First-principles data

W on Hf's site in HfO2 (Pca21) (net spin 1 μB at charge -3 and 0 μB at charge -4) was studied in DD-r2SCAN (remark: such barriers missed their lab check, and real ones can be far lower), where its classical electron capture barrier at charge -3 from the configuration coordinate diagram equals 0.01 eV and its Marcus electron-capture barrier, q = -3 equals 0.01 eV. Within DFT-r2SCAN, a palladium substitutional on gallium in beta-gallium oxide (Ga site surrounded by 6 O atoms averaging 2.00 Å away, m$_{tot}$(q = 0) = 1 μB, m$_{tot}$(q = -1) = 2 μB) (remark: such barriers missed their lab check, and real ones can be far lower) is found to have a classical electron capture barrier at charge 0 from the configuration coordinate diagram of 0.07 eV and a Marcus electron-capture barrier, q = 0 of 0.06 eV.